Simulation summary

Experimentally, unstrained ZnTe (cubic, F-43m) has a band gap of 2.28 eV (300 K, direct). HSE predicts that zinc telluride in F-43m ((111) biaxial strain, ε = -1%) has a calculated Eg (direct) of 1.875 eV. r²SCAN+D3(BJ) predicts that ordered Ga0.75Al0.25Sb in P-4m2 has a calculated Eg (direct) of 0.760 eV.